With PBEsol+D3(BJ), we obtain for Cd3Se2Te (space group P3m1) ((0001) plane strained biaxially by +3%) a mean atomic volume of 30 A^3/atom.

Calculations on ordered SnS1.5Se0.5 (space group Cm) with r2SCAN+D3(BJ) yield a hole effective mass (harmonic mean over directions) of 0.832 m_e.

With rev-vdW-DF2, we obtain for AsI3 (space group P63) a computed minimum direct band gap of 1.708 eV.

With PET-MAD-S 1.6 (machine-learned potential), we obtain for AsTi (space group Fm-3m) an isotropic shear modulus μ (Hill approximation) of 71.97 GPa, an E_Hill of 177.4 GPa, a single-crystal elastic constant C11 of 266.5 GPa, a single-crystal elastic constant C12 of 32.46 GPa, a single-crystal elastic constant C44 of 51.42 GPa and a Poisson's ratio (Voigt–Reuss–Hill average) of 0.232.

Calculations on HfTiCSi (space group Pmn21) with PBE yield an average DOS within approximately ±0.2 eV of the Fermi level of 0.344 states/eV per atom.

With PBE, we obtain for ordered Ge0.5Si2.5N4 (space group R-3m) ((0001) plane strained biaxially by +1.6%) an energy relative to the unstrained structure of 9.651 meV/atom and a mean in-plane normal stress in the tension-positive convention of 10.97 GPa.

With rigid-ion Morse (force field), we obtain for ordered Mg0.2Zn0.8O (space group R3m) ((10-10) plane strained biaxially by -1%) an energy relative to the unstrained structure of 1.249 meV/atom and a mean in-plane normal stress in the tension-positive convention of -1.709 GPa.

Calculations on Ba2Fe3O8Y (space group P4/mmm) with PBE+U yield a net spin moment of 0.0 Bohr magnetons per atom.

With GFN1-xTB (tight binding), we obtain for SSeW (space group P-6m2) ((0001) plane strained biaxially by +1%) a mean atomic volume of 18 A^3/atom.

Calculations on ordered Ge2.5Si0.5N4 (space group F-43m) ((111) plane strained biaxially by +2%) with PET-MAD-S 1.6 (machine-learned potential) yield an energy relative to the unstrained structure of 14.52 meV/atom and a mean in-plane normal stress in the tension-positive convention of 11.69 GPa.

With PBEsol, we obtain for PbSnTe2 (space group R-3m) an isotropic shear modulus μ (Hill approximation) of 29.36 GPa, an E_Hill of 72.57 GPa, a single-crystal elastic constant C11 of 83.42 GPa, a single-crystal elastic constant C12 of 18.73 GPa and a single-crystal elastic constant C13 of 35.01 GPa.

With PET-OMat-S (machine-learned potential), we obtain for Ga2Pt3Zn3 (space group Pm) an isotropic shear modulus μ (Hill approximation) of 27.87 GPa and an E_Hill of 77.70 GPa.

Calculations on Co2SO6 (space group P42/mnm) with r2SCAN yield a net spin moment of 0.0 Bohr magnetons per atom.

Calculations on AlBN2 (space group Cm) (+4.5% uniaxial strain along [010]) with PBEsol yield a unit-cell edge length a of 11.19 angstrom, a length of lattice vector b of 2.787 angstrom, a c-axis lattice parameter of 4.872 angstrom, a mass per unit volume of 3.092 g/cm3, an avg. NN distance rNN of 1.599 angstrom and a minimum first-shell coordination distance d_min of Al of 1.857 angstrom.

Calculations on ordered Ge0.125Si0.875 (space group R3) ((0001) plane strained biaxially by -1.5%) with Tersoff (force field) yield an energy relative to the unstrained structure of 4.242 meV/atom and a mean in-plane normal stress in the tension-positive convention of -2.450 GPa.

Calculations on L12 Fe3Pd with LDA (VWN) yield an average DOS within approximately ±0.2 eV of the Fermi level of 1.167 states/eV per atom, a degree of spin polarisation around EF of -72.92 % and a max. atomic spin moment ms of 2.714 μB.

Calculations on ZrMoN2 (space group P-6m2) with PET-MAD-S 1.6 (machine-learned potential) yield a formation enthalpy of -1.0 eV per atom.

With LDA, we obtain for ordered Si0.5Sn0.5 (space group P63/mmc) a mean atomic volume of 21 A^3/atom.

With PBE, we obtain for cubic perovskite MgO3Sn an isotropic shear modulus μ (Hill approximation) of 69.38 GPa, an E_Hill of 180.9 GPa, a single-crystal elastic constant C11 of 294.6 GPa, a single-crystal elastic constant C12 of 83.52 GPa and a single-crystal elastic constant C44 of 52.06 GPa.

With PBE, we obtain for CNRuTa (space group Pmm2) (at p = 4 GPa) a unit-cell edge length a of 2.840 angstrom, a length of lattice vector b of 2.854 angstrom, a c-axis lattice parameter of 5.208 angstrom, a mass per unit volume of 12.12 g/cm3, an avg. NN distance rNN of 2.145 angstrom and a mean distance between the ruthenium site and the 6 closest atoms of 2.256 angstrom.

With PW91, we obtain for C2TaZr (space group Imma) an average DOS within approximately ±0.4 eV of the Fermi level of 0.277 states/eV per atom and a ΔE vs. R-3m order of 20.42 meV/atom.

Calculations on In3GaP3Sb (space group Pm) (+1% uniaxial strain along [010]) with LDA yield a mean atomic volume of 26 A^3/atom.

Calculations on GaN6Sc2Y3 (space group Cm) with PET-MAD-S 1.6 (machine-learned potential) yield an isotropic shear modulus μ (Hill approximation) of 101.2 GPa and an E_Hill of 250.9 GPa.

With PBEsol+D3, we obtain for t-Se ((0001) plane strained biaxially by -0.8%) (remark: without LO-TO splitting) a top zone-centre optical mode of 200 1/cm. In the lab, unstrained Se (trigonal selenium, P3121) shows a highest zone-centre phonon of 237 cm⁻¹ (single crystal, A1, Raman).